{"formula": "Ca5Sn4O13", "sg": "Cmc21", "xc": "DFT-PBEsol", "remark": "not checked against measurements", "static k value (at 0 K)": 16.2}